At the PBE+D3(BJ) level, an atomically thin sheet of HfS$_2$ shows a reciprocal of the direction-averaged inverse hole effective mass of 0.252 m0.